DFT results

HSE06 run on Nb6AgAu3 (Amm2, no. 38) finished: E_f = -0.12 eV atom⁻¹
r²SCAN+D3(BJ) run on AgIrS2 (P-3m1, no. 164) finished: E_f = -0.35 eV atom⁻¹
LAK run on Ir2NiSi2 (P3m1) (remark: doubtful: it includes the strain energy of another functional's geometry) finished: E_f = -0.21 eV atom⁻¹
MACE-MPA-0 (machine-learned potential) run on YTaN2 (P3m1, no. 156), P3m1 order with 25% unlike pairs finished: E_f = -1.35 eV atom⁻¹